Within PBEsol on HSE06 geometries, a substitutional Nb impurity at the Zr site complexed with a H interstitial in monoclinic ZrO2 (charge -1, spin 1/2, about C1 symmetry, nucleus: Nb with 1 H at 1.77 Å and 7 O at 2.08 to 2.34 Å, part of the defect and with the most spin) (remark: not checked against measurements) is found to have a ⁹³Nb quadrupole coupling constant e²Qq/h of -37.6 MHz.
Within r2SCAN on HSE06 geometries, N on O's site next to Nb on Hf's site in monoclinic HfO2 (space group P21/c) (charge +1, spin 1/2, on the O site with 3 Hf at a mean 2.08 Å, about C1 symmetry, nucleus: Nb with 6 O at 1.92 to 2.20 Å and 1 N at 2.01 Å, part of the defect, 2.01 Å from the atom with the most spin) (remark: not checked against measurements; this charge is never the stable one; the sign means little, as η is near 1) is found to have a ⁹³Nb quadrupole coupling constant e²Qq/h of 51.1 MHz.